DFT results

| crystal | symmetry | functional | mean electron mass [electron masses] |
|---|---|---|---|
| Ir4Sb4Te3S | R3 | HSE06 | 0.44 |